TM run on MgAgZn2Se4 (space group I-42m), neutral argon at an interstitial site, 32-atom host supercell (remark: doubtful: the cells may differ in a second way, such as a distortion that only some of them made, so their differences needn't come from the stated change) finished: DOS within ~0.4 eV of E_F = 0.357 states/eV per atom
GGA-PBEsol run on Cs2U2O7 (space group C2/m), neutral U vacancy, 33-atom cell (remark: doubtful: the moment doesn't fit the electron count, so bands are partly filled on this k-mesh) finished: net spin magnetisation per cell = 0.899 Bohr magnetons, maximum site-projected spin moment = 0.265 Bohr magnetons
GGA-PBEsol run on CaRu6P4 (space group P-6m2), neutral Ru vacancy (4-fold site), 33-atom cell, from the pure elements finished: energy of formation = 1.07 eV
r2SCAN meta-GGA run on TaNb4(001) slab (space group I4/m), slab thickness = 9.8 Å finished: calculated band gap E_g = 0.00 eV
r2SCAN meta-GGA run on KClF2 (space group R-3m), (11-20) surface, 13.0 Å film finished: electron affinity (EA) = 3.13 eV
HSE06 hybrid DFT run on Pd6Sn2P (space group P31m), neutral palladium vacancy (10-fold site), 27-atom supercell, elemental reference states (remark: doubtful: it includes the strain energy of another functional's geometry) finished: energy of formation = 1.64 eV
DD-r2SCANH run on MgSiO3 post-perovskite (space group Cmcm), Ta substituting for Mg, 1 in 12 finished: calculated widest DOS gap near the Fermi level E_F = 5.076 eV, calculated highest occupied to lowest unoccupied eigenvalue gap = 3.409 eV, net spin magnetisation per cell = 1 Bohr magnetons, maximum site-projected spin moment = 0.541 Bohr magnetons [measured: undoped MgSiO3 (enstatite, Pbca): band gap 8.8 eV (300 K, normal-incidence specular reflectance)]
GGA-PBEsol run on Ti5MoCu2(100) slab (space group I4/mmm), slab thickness = 8.9 Å finished: work function = 4.28 eV
PET-OMat-S (machine-learned potential) run on Ca2MgIn6 (space group P-3m1) finished: bulk elastic modulus = 36 GPa
GGA-PBEsol run on β-Ge3N4 (space group P63/m), nickel-on-germanium substitution, 8.33% Ni-doped (remark: doubtful: the moment doesn't fit the electron count, so bands are partly filled on this k-mesh) finished: net spin magnetisation per cell = 2.522 Bohr magnetons, maximum site-projected spin moment = 1.268 Bohr magnetons
r2SCAN+rVV10 run on rhombohedral Ba2BiTaO6, tellurium-on-bismuth substitution, 1 in every 4 substituted finished: substitution energy E_sub = 2.30 eV
GGA-PBEsol run on Hf4Zr3C2N5 (space group Cm), sulfur-on-carbon substitution (next to 3 Hf and 3 Zr), 1 in every 6 substituted finished: DOS within ~0.4 eV of E_F = 0.291 states/eV per atom
HSE06 hybrid DFT run on NiCuZnAl(110) slab (space group P4mm), slab thickness = 4.1 Å finished: calculated band gap E_g = 0.00 eV
r2SCAN+D4 run on MgCd4Se5(010) slab (space group Cm), slab thickness = 6.4 Å (remark: doubtful: it includes the strain energy of another functional's geometry) finished: surface energy γ = 0.50 J/m^2
TM run on La2C2O (space group C2/c) (remark: doubtful: it includes the strain energy of another functional's geometry) finished: formation energy = -1.29 eV per atom
PBEsol+U run on CoAlCl6, two-dimensional (2D) nanosheet finished: VBM depth below vacuum = 7.54 eV